Computed values

Within r2SCAN+rVV10 shifted to the HSE06 gap, Al2GeTe (space group No. 122) is found to have a zero-frequency electronic refractive index of 3.12, an electronic part of the relative permittivity (εel) of 9.71, a RI at 589 nm of 3.61, a long-wavelength birefringence of 0.020, a 589 nm birefringence of 0.016 and a direct absorption onset at α = 1 μm⁻¹ of 2.42 eV.
Within r2SCAN+U, BaMn2V2O8 (space group No. 148) is found to have a hole eff. mass (ab plane) of 2.6 m0.